gaseous ZnCl(NC4H8), name: chloro(pyrrolidino)zinc; binary-encounter-Bethe (BEB) theory on G0W0 levels//ωB97X-D3(BJ) (remark: not checked against measurements); electron-impact TICS at 10 eV: 0.281 Å²; electron-impact TICS at 12 eV: 0.743 Å²; electron-impact TICS at 15 eV: 2.95 Å²; electron-impact TICS at 20 eV: 7.02 Å²; electron-impact TICS at 30 eV: 13.0 Å²; electron-impact TICS at 50 eV: 18.0 Å²
gaseous In(NH2)(NHtBu)2, name: amidobis(tert-butylamido)indium; binary-encounter-Bethe (BEB) theory on G0W0 levels//ωB97X-D3(BJ) (remark: not checked against measurements); electron-impact TICS at 10 eV: 0.669 Å²; electron-impact TICS at 12 eV: 1.82 Å²; electron-impact TICS at 15 eV: 5.45 Å²; electron-impact TICS at 20 eV: 13.4 Å²; electron-impact TICS at 30 eV: 24.9 Å²; electron-impact TICS at 50 eV: 34.4 Å²
gaseous P(SiMe3)Cl2, name: dichloro(trimethylsilyl)phosphine; binary-encounter-Bethe (BEB) theory on Hartree-Fock orbitals with an ωB97M-V threshold (remark: not checked against measurements); electron-impact TICS at 10 eV: 0.306 Å²; electron-impact TICS at 12 eV: 0.792 Å²; electron-impact TICS at 15 eV: 2.72 Å²; electron-impact TICS at 20 eV: 7.77 Å²; electron-impact TICS at 30 eV: 14.7 Å²; electron-impact TICS at 50 eV: 20.2 Å²
gaseous MoOBr2, name: dibromooxomolybdenum; binary-encounter-Bethe (BEB) theory on G0W0 levels//ωB97X-D3(BJ) (remark: not checked against measurements); electron-impact TICS at 10 eV: 0.0498 Å²; electron-impact TICS at 12 eV: 0.606 Å²; electron-impact TICS at 15 eV: 2.86 Å²; electron-impact TICS at 20 eV: 6.49 Å²; electron-impact TICS at 30 eV: 10.9 Å²; electron-impact TICS at 50 eV: 14.0 Å²
gaseous InCl(NH3), name: amminechloroindium; binary-encounter-Bethe (BEB) theory on G0W0 levels//ωB97X-D3(BJ) (remark: not checked against measurements); electron-impact TICS at 10 eV: 0.302 Å²; electron-impact TICS at 12 eV: 1.31 Å²; electron-impact TICS at 15 eV: 3.12 Å²; electron-impact TICS at 20 eV: 5.63 Å²; electron-impact TICS at 30 eV: 8.93 Å²; electron-impact TICS at 50 eV: 11.5 Å²
gaseous PtI3, name: platinum triiodide; binary-encounter-Bethe (BEB) theory on G0W0 levels//ωB97X-D3(BJ) (remark: not checked against measurements); electron-impact TICS at 10 eV: 0.558 Å²; electron-impact TICS at 12 eV: 2.90 Å²; electron-impact TICS at 15 eV: 7.21 Å²; electron-impact TICS at 20 eV: 12.8 Å²; electron-impact TICS at 30 eV: 19.3 Å²; electron-impact TICS at 50 eV: 23.1 Å²
gaseous NBr2, name: nitrogen dibromide; binary-encounter-Bethe (BEB) theory on G0W0 levels//ωB97X-D3(BJ) (remark: not checked against measurements); electron-impact TICS at 10 eV: 0.00111 Å²; electron-impact TICS at 12 eV: 0.475 Å²; electron-impact TICS at 15 eV: 1.91 Å²; electron-impact TICS at 20 eV: 4.39 Å²; electron-impact TICS at 30 eV: 7.49 Å²; electron-impact TICS at 50 eV: 9.80 Å²
gaseous AlCl(NMe2)2, name: chlorobis(dimethylamido)aluminium; binary-encounter-Bethe (BEB) theory on G0W0 levels//ωB97X-D3(BJ) (remark: not checked against measurements); electron-impact TICS at 10 eV: 0.385 Å²; electron-impact TICS at 12 eV: 1.08 Å²; electron-impact TICS at 15 eV: 3.43 Å²; electron-impact TICS at 20 eV: 8.71 Å²; electron-impact TICS at 30 eV: 16.2 Å²; electron-impact TICS at 50 eV: 22.2 Å²
gaseous AlCl(NiPr2), name: chloro(diisopropylamido)aluminium; binary-encounter-Bethe (BEB) theory on G0W0 levels//ωB97X-D3(BJ) (remark: not checked against measurements); electron-impact TICS at 10 eV: 0.523 Å²; electron-impact TICS at 12 eV: 1.27 Å²; electron-impact TICS at 15 eV: 4.16 Å²; electron-impact TICS at 20 eV: 10.4 Å²; electron-impact TICS at 30 eV: 19.0 Å²; electron-impact TICS at 50 eV: 25.6 Å²
gaseous Ir(O2CH)2, name: bis(formato)iridium; binary-encounter-Bethe (BEB) theory on G0W0 levels//ωB97X-D3(BJ) (remark: not checked against measurements); electron-impact TICS at 10 eV: 0.288 Å²; electron-impact TICS at 12 eV: 1.05 Å²; electron-impact TICS at 15 eV: 2.74 Å²; electron-impact TICS at 20 eV: 5.89 Å²; electron-impact TICS at 30 eV: 10.8 Å²; electron-impact TICS at 50 eV: 15.3 Å²
gaseous ZnEt(NHMe), name: ethyl(methylamido)zinc; binary-encounter-Bethe (BEB) theory on G0W0 levels//ωB97X-D3(BJ) (remark: not checked against measurements); electron-impact TICS at 10 eV: 0.319 Å²; electron-impact TICS at 12 eV: 0.930 Å²; electron-impact TICS at 15 eV: 2.40 Å²; electron-impact TICS at 20 eV: 5.50 Å²; electron-impact TICS at 30 eV: 10.0 Å²; electron-impact TICS at 50 eV: 13.9 Å²
gaseous ZnMe(SiMe3), name: methyl(trimethylsilyl)zinc; binary-encounter-Bethe (BEB) theory on G0W0 levels//ωB97X-D3(BJ) (remark: not checked against measurements); electron-impact TICS at 10 eV: 0.366 Å²; electron-impact TICS at 12 eV: 1.22 Å²; electron-impact TICS at 15 eV: 3.41 Å²; electron-impact TICS at 20 eV: 8.09 Å²; electron-impact TICS at 30 eV: 14.4 Å²; electron-impact TICS at 50 eV: 19.2 Å²
gaseous CoCl2(SMe2), name: dichloro(dimethyl sulfide)cobalt; binary-encounter-Bethe (BEB) theory on G0W0 levels//ωB97X-D3(BJ) (remark: not checked against measurements); electron-impact TICS at 10 eV: 0.0187 Å²; electron-impact TICS at 12 eV: 0.690 Å²; electron-impact TICS at 15 eV: 2.88 Å²; electron-impact TICS at 20 eV: 6.95 Å²; electron-impact TICS at 30 eV: 12.9 Å²; electron-impact TICS at 50 eV: 18.0 Å²
gaseous MoH2Cl2, name: dichlorodihydridomolybdenum; binary-encounter-Bethe (BEB) theory on G0W0 levels//ωB97X-D3(BJ) (remark: not checked against measurements); electron-impact TICS at 10 eV: 0.0625 Å²; electron-impact TICS at 12 eV: 0.298 Å²; electron-impact TICS at 15 eV: 2.06 Å²; electron-impact TICS at 20 eV: 5.40 Å²; electron-impact TICS at 30 eV: 9.47 Å²; electron-impact TICS at 50 eV: 12.4 Å²
gaseous LaPhCl2, name: dichloro(phenyl)lanthanum; binary-encounter-Bethe (BEB) theory on Hartree-Fock orbitals with an ωB97M-V threshold (remark: not checked against measurements); electron-impact TICS at 10 eV: 0.337 Å²; electron-impact TICS at 12 eV: 1.41 Å²; electron-impact TICS at 15 eV: 4.63 Å²; electron-impact TICS at 20 eV: 9.93 Å²; electron-impact TICS at 30 eV: 16.9 Å²; electron-impact TICS at 50 eV: 22.8 Å²
gaseous SnBr3, name: tin tribromide; binary-encounter-Bethe (BEB) theory on G0W0 levels//ωB97X-D3(BJ) (remark: not checked against measurements); electron-impact TICS at 10 eV: 0.0851 Å²; electron-impact TICS at 12 eV: 0.957 Å²; electron-impact TICS at 15 eV: 4.11 Å²; electron-impact TICS at 20 eV: 8.60 Å²; electron-impact TICS at 30 eV: 13.7 Å²; electron-impact TICS at 50 eV: 16.8 Å²
gaseous SeI, name: selenium monoiodide; binary-encounter-Bethe (BEB) theory on G0W0 levels//ωB97X-D3(BJ) (remark: not checked against measurements); electron-impact TICS at 10 eV: 0.334 Å²; electron-impact TICS at 12 eV: 1.27 Å²; electron-impact TICS at 15 eV: 3.31 Å²; electron-impact TICS at 20 eV: 5.85 Å²; electron-impact TICS at 30 eV: 8.71 Å²; electron-impact TICS at 50 eV: 10.1 Å²
gaseous Zn(SH), name: (sulfanyl)zinc; binary-encounter-Bethe (BEB) theory on G0W0 levels//ωB97X-D3(BJ) (remark: not checked against measurements); electron-impact TICS at 10 eV: 0.353 Å²; electron-impact TICS at 12 eV: 1.09 Å²; electron-impact TICS at 15 eV: 2.35 Å²; electron-impact TICS at 20 eV: 4.11 Å²; electron-impact TICS at 30 eV: 6.33 Å²; electron-impact TICS at 50 eV: 7.80 Å²
gaseous WCl5(OH2), name: aquapentachlorotungsten; binary-encounter-Bethe (BEB) theory on G0W0 levels//ωB97X-D3(BJ) (remark: not checked against measurements); electron-impact TICS at 10 eV: 0.117 Å²; electron-impact TICS at 12 eV: 0.742 Å²; electron-impact TICS at 15 eV: 3.98 Å²; electron-impact TICS at 20 eV: 10.1 Å²; electron-impact TICS at 30 eV: 18.0 Å²; electron-impact TICS at 50 eV: 24.0 Å²
gaseous CoEt(CO)4, name: tetracarbonyl(ethyl)cobalt; binary-encounter-Bethe (BEB) theory on Hartree-Fock orbitals with an ωB97M-V threshold (remark: not checked against measurements; its ionization threshold is unsure); electron-impact TICS at 10 eV: 0.204 Å²; electron-impact TICS at 12 eV: 0.640 Å²; electron-impact TICS at 15 eV: 1.54 Å²; electron-impact TICS at 20 eV: 3.94 Å²; electron-impact TICS at 30 eV: 9.43 Å²; electron-impact TICS at 50 eV: 15.2 Å²
gaseous PhCN, name: benzonitrile; binary-encounter-Bethe (BEB) theory on G0W0 levels//ωB97X-D3(BJ) (remark: not checked against measurements); electron-impact TICS at 10 eV: 0.0184 Å²; electron-impact TICS at 12 eV: 0.561 Å²; electron-impact TICS at 15 eV: 2.05 Å²; electron-impact TICS at 20 eV: 5.42 Å²; electron-impact TICS at 30 eV: 10.6 Å²; electron-impact TICS at 50 eV: 15.1 Å²
gaseous styrene; binary-encounter-Bethe (BEB) theory on G0W0 levels//ωB97X-D3(BJ) (remark: not checked against measurements); electron-impact TICS at 10 eV: 0.401 Å²; electron-impact TICS at 12 eV: 1.26 Å²; electron-impact TICS at 15 eV: 3.32 Å²; electron-impact TICS at 20 eV: 7.43 Å²; electron-impact TICS at 30 eV: 13.5 Å²; electron-impact TICS at 50 eV: 18.3 Å²
gaseous TiCl2(NEtMe), name: dichloro(ethylmethylamido)titanium; binary-encounter-Bethe (BEB) theory on G0W0 levels//ωB97X-D3(BJ) (remark: not checked against measurements); electron-impact TICS at 10 eV: 0.153 Å²; electron-impact TICS at 12 eV: 0.671 Å²; electron-impact TICS at 15 eV: 3.25 Å²; electron-impact TICS at 20 eV: 8.22 Å²; electron-impact TICS at 30 eV: 15.1 Å²; electron-impact TICS at 50 eV: 20.6 Å²
gaseous TiCpCl3, name: trichloro(cyclopentadienyl)titanium; binary-encounter-Bethe (BEB) theory on G0W0 levels//ωB97X-D3(BJ) (remark: not checked against measurements); electron-impact TICS at 10 eV: 0.0366 Å²; electron-impact TICS at 12 eV: 0.801 Å²; electron-impact TICS at 15 eV: 4.05 Å²; electron-impact TICS at 20 eV: 9.87 Å²; electron-impact TICS at 30 eV: 17.8 Å²; electron-impact TICS at 50 eV: 24.1 Å²
gaseous Si(SiH3)3, name: tris(silyl)silicon; binary-encounter-Bethe (BEB) theory on G0W0 levels//ωB97X-D3(BJ) (remark: not checked against measurements); electron-impact TICS at 10 eV: 0.350 Å²; electron-impact TICS at 12 eV: 1.34 Å²; electron-impact TICS at 15 eV: 4.25 Å²; electron-impact TICS at 20 eV: 9.21 Å²; electron-impact TICS at 30 eV: 15.2 Å²; electron-impact TICS at 50 eV: 18.4 Å²
gaseous CrO2H(NMe2), name: (dimethylamido)hydridodioxochromium; binary-encounter-Bethe (BEB) theory on Hartree-Fock orbitals with an ωB97M-V threshold (remark: not checked against measurements; its ionization threshold is unsure); electron-impact TICS at 10 eV: 0.000674 Å²; electron-impact TICS at 12 eV: 0.205 Å²; electron-impact TICS at 15 eV: 0.785 Å²; electron-impact TICS at 20 eV: 3.12 Å²; electron-impact TICS at 30 eV: 7.24 Å²; electron-impact TICS at 50 eV: 11.2 Å²
gaseous SH(NEt2), name: (diethylamido)hydridosulfur; binary-encounter-Bethe (BEB) theory on Hartree-Fock orbitals with an ωB97M-V threshold (remark: not checked against measurements); electron-impact TICS at 10 eV: 0.205 Å²
gaseous MoCl(OMe), name: chloro(methoxo)molybdenum; binary-encounter-Bethe (BEB) theory on G0W0 levels//ωB97X-D3(BJ) (remark: not checked against measurements); electron-impact TICS at 10 eV: 0.388 Å²; electron-impact TICS at 12 eV: 1.15 Å²; electron-impact TICS at 15 eV: 3.15 Å²; electron-impact TICS at 20 eV: 6.33 Å²; electron-impact TICS at 30 eV: 10.5 Å²; electron-impact TICS at 50 eV: 13.7 Å²
gaseous AsFCl, name: chlorofluoroarsenic; binary-encounter-Bethe (BEB) theory on G0W0 levels//ωB97X-D3(BJ) (remark: not checked against measurements); electron-impact TICS at 10 eV: 0.0892 Å²; electron-impact TICS at 12 eV: 0.287 Å²; electron-impact TICS at 15 eV: 1.14 Å²; electron-impact TICS at 20 eV: 2.89 Å²; electron-impact TICS at 30 eV: 5.42 Å²; electron-impact TICS at 50 eV: 7.50 Å²
gaseous YCp2(SH), name: bis(cyclopentadienyl)(sulfanyl)yttrium; binary-encounter-Bethe (BEB) theory on G0W0 levels//ωB97X-D3(BJ) (remark: not checked against measurements); electron-impact TICS at 10 eV: 1.22 Å²; electron-impact TICS at 12 eV: 3.58 Å²; electron-impact TICS at 15 eV: 7.74 Å²; electron-impact TICS at 20 eV: 14.9 Å²; electron-impact TICS at 30 eV: 24.7 Å²; electron-impact TICS at 50 eV: 32.2 Å²
gaseous RhH3, name: rhodium trihydride; binary-encounter-Bethe (BEB) theory on G0W0 levels//ωB97X-D3(BJ) (remark: not checked against measurements); electron-impact TICS at 10 eV: 0.173 Å²; electron-impact TICS at 12 eV: 0.741 Å²; electron-impact TICS at 15 eV: 2.23 Å²; electron-impact TICS at 20 eV: 4.26 Å²; electron-impact TICS at 30 eV: 6.60 Å²; electron-impact TICS at 50 eV: 8.20 Å²
gaseous SnMe2I2, name: diiododimethyltin; binary-encounter-Bethe (BEB) theory on G0W0 levels//ωB97X-D3(BJ) (remark: not checked against measurements); electron-impact TICS at 10 eV: 0.273 Å²; electron-impact TICS at 12 eV: 2.32 Å²; electron-impact TICS at 15 eV: 5.85 Å²; electron-impact TICS at 20 eV: 11.3 Å²; electron-impact TICS at 30 eV: 17.8 Å²; electron-impact TICS at 50 eV: 21.5 Å²